DFT results

Sn3Si3N8 (R3) was studied in AM05, where its computed direct gap E_g,dir equals 1.536 eV.

MgPb₃SnSe₅ (R3m) was studied in HSE06, where its computed direct gap E_g,dir equals 0.619 eV.